Simulation summary

DFT-PBE gives Al3 As6 Ga1 In2 (space group Cm) ((010) plane strained biaxially by +1%) a theoretical smallest direct gap of 0.341 eV.